Calculated properties

ordered AlIn0.5Ga0.5O3 in R3, on the lattice of Sc2InGaO6
functional: PBEsol
remark: doubtful
hole conductivity effective mass (directional harmonic mean): 4.308 mₑ

ZrSiC2 in P3m1, -0.8% biaxial strain in the (0001) plane
functional: PET-OMat-S (machine-learned potential)
total energy per atom referenced to zero strain: 1.760 meV atom⁻¹
average in-plane stress (tensile positive): -2.652 GPa

ScSbSe2Te in R3m
functional: GW (G₀W₀@PBE)
calculated minimum vertical band gap: 1.096 eV

CaMn2SbBi in P3m1
functional: PET-OMat-S (machine-learned potential)
elastic constant C44: 9.72 GPa

SnNbC2 in R3m
functional: PET-OMAD-S (machine-learned potential)
heat of formation: 0.54 eV atom⁻¹

Zn3S2Se in I-4m2, -1% biaxial strain in the (001) plane
functional: HSE06@PBE
calculated VBM–CBM gap: 2.85 eV

rutile hafnium oxide, +3% uniaxial strain along [110]
functional: PBEsol
total energy per atom referenced to zero strain: 13.21 meV atom⁻¹
uniaxial stress σ (positive in tension): 11.04 GPa

L10 iron platinum, +1.6% biaxial strain in the (001) plane
functional: LDA
calculated VBM–CBM gap: 0.00 eV

Ti4C3N in Pm-3m, +1.5% uniaxial strain along [001]
functional: PBE+D2
D(E) averaged from about 0.2 eV below to about 0.2 eV above E_F: 0.227 states/eV per atom
total energy per atom referenced to zero strain: 3.148 meV atom⁻¹
uniaxial stress σ (positive in tension): 6.789 GPa

TaC in P63mc
functional: PBE
D(E) averaged from about 0.4 eV below to about 0.4 eV above E_F: 0.377 states/eV per atom

TaCoTi in P3m1
functional: PBE
magnetic moment: 0.22 μB per atom

lead titanate in I4/mcm
functional: TPSS
remark: doubtful: it includes the strain energy of another functional's geometry
relative total energy (Pm-3m phase taken as zero): -0.45 meV atom⁻¹

Ge2Ga2O5 in P-3m1
functional: rev-vdW-DF2
average volume per atom: 11.9 Å^3/atom

scandium tantalate in Cmc21
functional: PBEsol
length of lattice vector a: 3.718 Å
unit cell dimension b: 15.71 Å
lattice parameter c: 5.199 Å
mass density: 6.338 g/cm³
mean nearest-neighbour (NN) spacing: 1.957 Å
smallest first-neighbour distance of oxygen: 1.843 Å

zinc tin nitride in R3m, +1% biaxial strain in the (0001) plane
functional: PBEsol
total energy per atom referenced to zero strain: 2.463 meV atom⁻¹
average in-plane stress (tensile positive): 3.047 GPa

ordered Sc0.8Ga0.2N in C2/m, -2% biaxial strain in the (100) plane
functional: PBE
hole conductivity effective mass (directional harmonic mean): 0.438 mₑ
total energy per atom referenced to zero strain: 12.81 meV atom⁻¹
average in-plane stress (tensile positive): -9.246 GPa

Co8WNbTi2 in Pmm2, -1% biaxial strain in the (010) plane
functional: PBEsol
D(E) averaged from about 0.4 eV below to about 0.4 eV above E_F: 1.462 states/eV per atom
spin polarisation in the vicinity of the Fermi level: -5.92 %
largest local magnetic moment (spin contribution): 0.250 Bohr magnetons
average in-plane stress (tensile positive): -4.947 GPa

TiSnPb2O6 in Amm2
functional: r2SCANh
calculated VBM–CBM gap: 3.35 eV

Sn2YKO6 in Fm-3m
functional: WC
calculated VBM–CBM gap: 1.59 eV

TiNbSi4 in Amm2
functional: PBEsol
D(E) averaged from about 0.2 eV below to about 0.2 eV above E_F: 0.441 states/eV per atom

SnTiSSe3, two-dimensional (2D) nanosheet, +3% uniaxial strain along a shortest lattice vector
functional: r2SCAN
vacuum work function: 6.17 eV

ordered Ge0.5Sn0.5SSe, two-dimensional (2D) nanosheet, +2.4% biaxial strain in its plane
functional: PBE+D3(BJ)
hole conductivity effective mass (directional harmonic mean): 0.394 mₑ
total energy per atom referenced to zero strain: 11.98 meV atom⁻¹
average in-plane stress σ_2D (+ tensile, − compressive): 2.006 N/m

Ni2PdFe in Pmm2, +0.75% shear strain between [010] and [100]
functional: PBEsol
magnetic moment: 1.15 μB per atom

ordered W0.5Mo0.5O3 in P21/m
functional: SevenNet-0 (machine-learned potential)
G_VRH: 79.47 GPa
modulus of elasticity (Hill average): 203.7 GPa